Computed values

Q: What does r2SCAN give for CaCd2As2 (P-3m1, no. 164)?
A: The DOS effective mass md* of the conduction band is 0.096 m₀, the effective density of states in the conduction band at room temperature is 7.5e+17 cm⁻³, the energy difference between the first and second conduction bands is 0.28 eV, the mh is 0.39 m₀, the hole DOS effective mass is 0.75 m₀ and the effective density of states at the valence band edge at room temperature is 1.6e+19 cm⁻³.

Q: What does r2SCAN give for Ag2BiSbSe4 (Imma, no. 74)?
A: The volume is 24.4 Å³ per atom.

Q: What does r2SCAN give for V2Ni (Fmmm, no. 69)?
A: The optical reflectivity R at 450 nm is 53 %, the optical reflectivity R at 550 nm is 58 %, the optical reflectivity R at 633 nm is 63 % and the optical reflectivity R at 650 nm is 64 %.

Task: estimate the r2SCAN result for CaMgSiO4 (Pnma).
Answer: dE_g/dP 56.1 meV/GPa, calculated volumetric deformation potential of the energy gap -6.81 eV, calculated direct band gap deformation potential ∂Eg,dir/∂ln V -6.81 eV and bulk modulus (K) 121 GPa
As measured, it has a bulk modulus of 113 GPa (olivine, single crystal, 300 K, isothermal, K' fixed at 4, natural sample with minor Fe, high-pressure X-ray diffraction).

Task: estimate the r2SCAN result for BiPSe4 (C2/c).
Answer: r2SCAN gap without SOC 0.86 eV

Task: estimate the r²SCAN+rVV10 result for Fr2NaDyBr6 (Fm-3m).
Answer: Dy–Br nearest-neighbor distance 2.77 Å, Na–Br nearest-neighbor distance 2.86 Å and Fr–Br nearest-neighbor distance 3.98 Å

Task: estimate the r2SCAN result for HfRuSi (P-62m, no. 189).
Answer: ħω_p 4.14 eV, r.m.s. Fermi speed 5.18 ×10⁵ m/s, ρλ 15.6 ×10⁻¹⁶ Ω m², lowest Drude plasma frequency 2.08 eV, largest principal plasma frequency 6.54 eV and ρ × λ (best axis) 6.70 ×10⁻¹⁶ Ω m²

Q: What does r2SCAN give for chopinite magnesium orthophosphate?
A: The DOS effective mass md* of the conduction band is 0.47 m₀, the effective density of states in the conduction band at room temperature is 8.2e+18 cm⁻³, the energy difference between the first and second conduction bands is 1.44 eV, the mh is 7.4 m₀, the hole DOS effective mass is 14 m₀ and the effective density of states at the valence band edge at room temperature is 1.3e+21 cm⁻³.

Q: What does r2SCAN give for NdOs4P12 skutterudite?
A: The imaginary part of the dielectric constant due to interband transitions at 3 eV is 11 and the imaginary part of the dielectric constant due to interband transitions at 5 eV is 20.

Task: estimate the r2SCAN result for Sc2Fe2Si2C (C2/m, no. 12).
Answer: Vzz(Si) 3.27 ×10²¹ V/m², ηQ(Si) 0.80, Vzz(C) -3.45 ×10²¹ V/m² and ηQ(C) 0.42

Q: What does r2SCAN give for Sc2Zr8O19 (P-4m2, no. 115)?
A: The modulus of rigidity is 83.9 GPa, the elastic modulus is 222 GPa, the Poisson's ratio is 0.32, the crystal density is 5.66 g/cm3, the bulk modulus (K) is 203 GPa and the universal anisotropic index is 2.2.

Q: What does r2SCAN give for cubic Laves phase erbium dialuminide?
A: The free-carrier plasma energy without interband screening is 3.94 eV, the lowest plasmon energy is 14.96 eV, the solar absorptivity of the opaque material is 40 %, the visible transmittance T_vis at a film thickness of 10 nm is 13 % and the mean imaginary dielectric constant ε₂ due to interband transitions at wavelengths of 800 to 2500 nm is 32.